According to RPBE, diffusion of the O interstitial or interstitialcy along the Σ5 (310)[001] symmetric tilt grain boundary in rock-salt TiN (remark: not checked against measurements) has a segregation energy from the same defect in bulk TiN (negative if bound) of -4.42 eV. According to r²SCAN on HSE06 geometries, the Ca–Si complex (Ca_Ga–Si_Ga) in monoclinic gallium oxide (charge +1, spin 1/2, on the Ga site with 4 O at a mean 1.84 Å and the Ga site with 6 O at a mean 2.00 Å, about C1 symmetry, nucleus: Ca with 6 O at 2.18 to 2.32 Å, part of the defect, 2.32 Å from the atom with the most spin) (remark: the isotropic part lacks core polarization) has an isotropic ⁴³Ca hyperfine coupling a of 2.61 MHz and an axial ⁴³Ca hyperfine coupling b (A∥ = a + 2b) of -0.18 MHz. According to rev-vdW-DF2//r²SCAN+rVV10, the removal of one surface atom as H2O(g) on initially bare monoclinic WO3(001), after adsorbing 3.7 HBr per nm² (1.08 nm² cell) (remark: not checked against measurements; an upper bound) has a removal energy (at the easiest site found, with any ligands taken from the surface) of 2.09 eV. According to PBEsol on HSE06 geometries, the B–Mn complex (B_Ga–Mn_Ga) in α-gallium nitride (charge -1, spin 5/2, about C1 symmetry, nucleus: Ga with 4 N at 1.90 to 1.97 Å, 3.2 Å from the atom with the most spin) has a quadrupole coupling eQVzz/h of ⁶⁹Ga of -11.6 MHz and a net spin on the atom (in its Voronoi cell) of 0.015 electrons. According to HSE06 + transition-state theory with r²SCAN prefactors, interstitial oxygen in amorphous indium gallium oxide (In:Ga = 2:1) (averaged over sites) (remark: a learned potential made the glass; not checked against measurements; it may sooner change its charge at most sites; a lower hop is often missed) has a log10 of the lowest-barrier hop's rate per second (charge 0, the O-O bond passes to another pair of O, at 100 °C) of -5.2, a log10 of the lowest-barrier hop's rate per second (charge 0, the O-O bond passes to another pair of O, at 250 °C) of 0.1 and a log10 of the lowest-barrier hop's rate per second (charge 0, the O-O bond passes to another pair of O, at 400 °C) of 3.0. At the transition-state theory on HSE06-D3(BJ)//r²SCAN+rVV10 level, the etch step (*O)2SiF2 + Cl(g) → (*O)SiClF2 + *O• (Cl• breaking the Si-O back bond, from the Si side; once the site has reacted with 1 HF) on α-cristobalite SiO2(101) with 4.9 F per nm² (1.63 nm² cell) (remark: this method missed its lab check on barriers; semilocal DFT tends to lower or remove radicals' barriers) shows a log10 of the rate constant of crossing the barrier in s⁻¹ (from the adsorbed state, 25 °C) of -15.2 and a log10 of the rate constant of crossing the barrier in s⁻¹ (from the adsorbed state, 250 °C) of -3.4. According to harmonic transition-state theory on r²SCAN+rVV10//rev-vdW-DF2, the reaction Rh(EtCp)* + H* → Rh* + EtCpH* on Rh(100) (EtCpH: 1-ethylcyclopentadiene) (remark: the same calculation in rev-vdW-DF2 missed its lab check on barriers; the path may rise further; only an estimate, as no saddle converged) has a log10 of the forward rate constant in s⁻¹ (200 °C, per site at unit coverages) of -9.5, a log10 of the forward rate constant in s⁻¹ (300 °C, per site at unit coverages) of -5.9, a log10 of the forward rate constant in s⁻¹ (400 °C, per site at unit coverages) of -3.3 and a log10 of the backward rate constant in s⁻¹ (300 °C, per site at unit coverages) of 0.0. At the r²SCAN on PBEsol geometries level, randomly placed Ag atoms on Mo sites in Mo (molybdenum) [Im-3m] (N_defects/N_sites = 12.0/100) shows a density of states at the Fermi level of 0.61 states/(eV atom). According to rev-vdW-DF2//r²SCAN+rVV10, H2 on fluorinated bixbyite In2O3(111) (3.4 bridging F/nm²) (molecularly adsorbed at 0.56 per nm²) (remark: not checked against measurements) has an adsorption energy (negative if bound) of -0.10 eV. According to r²SCAN+rVV10, Sr4Ti3O10 in the Ruddlesden-Popper structure ((001) film clamped to the lattice of LaNiO3, space group Cmce) (remark: not checked against measurements; the Ruddlesden-Popper cell can't hold tilts that may lower it) has a share of O in the valence band edge of 0.97 and a share of Ti in the conduction band edge of 0.95. At the PBEsol on HSE06 geometries level, Hg on the Si site in β-silicon nitride [P6_3/m] (charge 0, spin 1, about Cs symmetry, nucleus: Si with 4 N at 1.71 to 1.73 Å, 1.73 Å from the atom with the most spin) (remark: the isotropic part lacks core polarization) shows an isotropic ²⁹Si hyperfine coupling a of 9.82 MHz and an axial ²⁹Si hyperfine coupling b (A∥ = a + 2b) of 0.18 MHz. According to PBEsol ΔSCF on HSE06 geometries, an N atom (bonded to 3 Si at 1.75 to 1.95 Å; 2.4 Å from the defect's centre; 3.6 Å into the amorphous Si3N4 from the interface at the N face (000-1) of GaN) at interstitial H (charge +1; 1.9 Å into the amorphous Si3N4 from the interface at the N face (000-1) of GaN) in a stack of Si3N4/GaN stack with interfaces on the polar GaN faces (remark: atoms' shifts narrowly missed their lab check; one small model of the interface; includes this model's interface dipole) has a core-level N 1s binding-energy shift (relative to the mean line inside the GaN without the defect) of 1.17 eV, an initial-state part of the N 1s shift (relative to the mean line inside the GaN without the defect) of 0.72 eV and a final-state (screening) part of the N 1s shift (relative to the mean line inside the GaN without the defect) of 0.45 eV. According to PBEsol ΔSCF on r²SCAN+rVV10 geometries, an O atom (in a molecule with no bond to the surface; bonded to C and Si; accepting 2 H bonds from O) of intact adsorbed SiMe3(OMe) on Si(100)(2×1) with 0.5 ML OH and 0.5 ML H paired on each dimer, with OH confined to one side of the row (0.85 nm⁻² coverage) (remark: its lab check passed, but had no case like this; the surface is metastable, as it has a lower form) has a core-level O 1s binding energy (from the vacuum level of the adsorbate-free surface, calibrated to one measured line) of 537.79 eV. According to r²SCAN+rVV10, a surface Ru atom (bonded to 9 Ru, and to C of the adsorbate; level with the adsorbate-free surface's top heavy atom) beside the adsorbed product of the step Ru(EtCp)2 → Ru(EtCp)* + EtCp* on bare Ru(0001) (coverage 0.99 per nm²) (remark: the product may have lower forms) has a shortest bond length Ru-Ru of 2.57 Å, a longest bond length Ru-Ru of 2.75 Å and a bond length Ru-C (to the adsorbate) of 2.16 Å. According to DLPNO-CCSD(T)/CBS//B3LYP-D4 plus ωB97M-V/SMD solvation, Si cluster model Si(SiH3)3-H undergoing Si-H oxidation by aqueous HO2⁻ (microsolvated by 2 additional H2O, c(etchant) = 1 mol/L, oxidation in multiple steps) (remark: this method missed its lab check) has a Gibbs energy barrier at 25 °C (largest rise from the reactants or any minimum reached first) of 83.5 kJ/mol and a log10 of the Eyring rate per bond in s⁻¹ (25 °C, 1 mol/L of etchant) of -1.8. According to r2SCAN meta-GGA, MgF2 (magnesium fluoride) [P4_2/mnm] (rutile type, tensile loading in the [001] direction, transverse and shear stresses relaxed) has a stiffness of the softest long-wavelength acoustic wave (at 15% tensile strain) of 16.3 GPa and a stiffness of the softest long-wavelength acoustic wave (at 17.5% tensile strain) of 13.4 GPa. At the HSE06 hybrid DFT level, W on the Hf site in ferroelectric orthorhombic hafnium oxide (N↑ − N↓ equivalent to 3 μB at q = -1 and 2 μB at q = -2) (remark: one charge is never the lowest (negative U); such energies were too low in their lab check) shows a vertical photoionization energy (electron release from charge -2) of 2.34 eV and a vertical emission energy if radiative (hole capture at charge -2) of 3.75 eV. At the r2SCAN meta-GGA level, a Ga atom (bonded to 4 O; 3.45 Å from the defect) at interstitial H (charge -1; as a hydroxyl; nearest metals Ga at 2.4 Å, Ga at 2.6 Å, In at 2.6 Å, Ga at 2.7 Å and In at 3.0 Å) in amorphous indium gallium oxide with an atomic In:Ga ratio of 1:2 (remark: such values missed their lab check; a learned potential made the glass; metals trap two of the electrons, and in HSE06 such forms are almost never as stable as charge +1) shows a quadrupole coupling C_Q of ⁷¹Ga of -21.1 MHz and a field-gradient asymmetry η of 0.22. According to r²SCAN+rVV10, Ga-substituted polar orthorhombic Hf0.25Zr0.75O2 with Ga on 12.5% of cation sites and 3.12% of the O sites vacant to compensate it (fully relaxed, one Zr21Hf7Ga4O62 SQS, uniform shift-across (SA) switching path through Pbcm, O passing through the cation planes) (remark: not checked against measurements; the polar phase is strongly distorted; includes an atom's hop to another site) has a switching barrier of 140.6 meV per formula unit, an energy of the reversed state relative to the start, with the dopants left in place of 18.8 meV per formula unit and a spontaneous polarization (half the charge switched along c) of 76.8 μC/cm². At the r²SCAN ΔSCF on r²SCAN+rVV10 geometries level, a surface Ti atom (bonded to 4 O, and to 2 F of the adsorbate; 0.8 Å below the adsorbate-free surface's top heavy atom) beside reacted NF3 (split into NO (with O from the slab, with no bond to the surface) and 3 × F (on Ti)) on clean (101)-oriented anatase-type TiO2 surface (0.86 nm⁻² coverage) (remark: its lab check passed, but had no case like this; its calibration, in a metal, may not carry over; other products may be lower; less sure for a transition metal in a compound) shows a core-level Ti 2p3/2 binding energy (from the vacuum level of the adsorbate-free surface, calibrated to one measured line) of 463.85 eV. At the r2SCAN meta-GGA level, cleavage on the (100) plane of PtSi (platinum silicide) [Pnma] (isostructural with MnP, b axis shortest and c longest, split between layers 0.81 Å apart to give two silicon-terminated surfaces) (remark: not checked against measurements; in r2SCAN the structure is unstable, or nearly so, even before it's strained) shows a relaxed work of separation (both faces together, in the 1×1 cell) of 3.18 J/m², a rigid work of separation (both faces together, unrelaxed) of 3.62 J/m² and a rigid work of separation per broken bond of 0.61 eV. At the LAK on r²SCAN geometries level, an O atom (bonded to 1 In and 2 Ga at 1.84 to 2.16 Å) in amorphous indium gallium oxide with an atomic In:Ga ratio of 1:5 (defect-free, melt-quenched sample 5) (remark: such values missed their lab check; a learned potential made the glass) shows a quadrupole coupling C_Q of ¹⁷O of 5.95 MHz. At the r²SCAN + transition-state theory with a kT/h prefactor level, the arsenic dangling bond backed by one indium and two gallium atoms in the vicinity of the Al2O3/In0.5Ga0.5As(110) interface (1.1 Å into the In0.5Ga0.5As from interface 2, the lower (110) face of In0.5Ga0.5As against Al2O3, total charge 0, reaction: As-H → bare As + H in a nearby bond) (remark: one path at one site in one model; not checked against measurements) shows a log10 of the zero-point-corrected forward rate per second (at 125 °C) of 3.8 and a log10 of the zero-point-corrected forward rate per second (at 400 °C) of 7.8. According to ωB97X-D3(BJ), the pre-reaction complex of the gas-phase protolysis InCl3 + CH3CH(CH3)OH → In(CH3CH(CH3)O)Cl2 + HCl (spin multiplicity 1) has an entropy at 298 K and 1 bar relative to the separated reactants of -162.1 J/(mol K) and a total Hirshfeld charge on the first reactant's atoms of -0.26 e. According to optB88-vdW//rev-vdW-DF2, the splitting of Ni(CH2CHCH2)2* into Ni(CH2CHCH2)* and CH2CHCH2* on the Ni2Al3(10-11) surface with aluminum as the outermost layer (remark: the same calculation in rev-vdW-DF2 missed its lab check) has an activation barrier from the adsorbed reactant of 0.21 eV and an energy of the transition state relative to the gas-phase reactant of -3.27 eV. At the RPBE//rev-vdW-DF2 level, SiH2CH3 adsorbed on Co/Si-terminated CoSi(100) precovered with 4.3 PF3 per nm² (1.17 nm² cell) (remark: the same calculation in rev-vdW-DF2 missed its lab check on clean surfaces) shows a formation energy (against CH4(g), SiH4(g) and H2(g)) of 0.56 eV and a change in adsorption energy from the clean surface (positive if weaker) of 0.81 eV. At the HSE06 on r²SCAN geometries level, an O atom (bonded to 2 In and 2 Zn; 3.12 Å from the defect) at interstitial H (charge -1; as H on metal; nearest metals Zn at 1.7 Å, In at 2.1 Å, In at 2.2 Å, In at 3.0 Å and In at 3.0 Å) in amorphous indium zinc oxide with an atomic In:Zn ratio of 2:1 (remark: such values missed their lab check; a learned potential made the glass; usually not the lowest form at this charge) shows a quadrupole coupling C_Q of ¹⁷O of -3.20 MHz. At the RPBE//rev-vdW-DF2 level, CCCH2CC(O)O(ads) → CCH2CC(O)O(ads) + C(ads) on Ir(100) shows an activation barrier from the adsorbed reactant of 0.84 eV. According to DD-r²SCAN, a H interstitial defect in sphalerite zinc telluride (N↑ − N↓ equivalent to 1 μB at q = 0 and 0 μB at q = -1) (remark: one charge is never the lowest (negative U); one vibration describes it poorly; from an extrapolated curve; such values missed their lab check) has a Huang Rhys factor (charge 0, from the geometry of charge -1) of 59. According to HSE06 hybrid DFT, P42/nmc tetragonal ZrO2 containing 3.12% germanium and 3.12% tin on the metal sites (fully relaxed Zr30GeSnO64 supercell, one special quasi-random structure) (remark: not checked against measurements) has a shortest edge of the pseudocubic cell of 5.070 Å, a middle edge of the pseudocubic cell of 5.072 Å and a longest edge of the pseudocubic cell of 5.216 Å. According to DFT (PBEsol), amorphous Ru60Ta15C25 (melt-quenched) (remark: some light atoms bonded to each other; a learned potential made the glass) has a shortest distance from Ta to the nearest Ta of 2.74 Å, a shortest distance from Ta to the nearest C of 2.07 Å, a shortest distance from Ta to the nearest Ru of 2.48 Å, a shortest distance from C to the nearest C of 1.44 Å, a shortest distance from C to the nearest Ru of 1.92 Å and a shortest distance from Ru to the nearest Ru of 2.36 Å. According to binary-encounter-Bethe (BEB) theory on Hartree-Fock orbitals with an ωB97M-V threshold, gaseous SiMe2(iPr) (name: isopropyldimethylsilicon) (remark: this method missed its lab check) has a peak total electron-impact ionization cross section of 17.6 Å².